First-principles data

crystal & space group & system & method & computed E_gap [eV] \\
\hline
rhombohedral Zn2HfSnO6 & No. 146 & uniaxial strain ε = -0.5% along [11-20] & HSE06@PBE & 4.57 \\
monoclinic Ag2CuIn3Sn2 & No. 6 & - & PBE+D3 & 0.00 \\
Y2Ru3Ni & R-3m & +3% biaxial strain in the (11-20) plane, other dimensions held & PBEsol & 0.00 \\
VW3MoC4N & Cm & +0.75% uniaxial strain along [100] & r2SCAN & 0.00 \\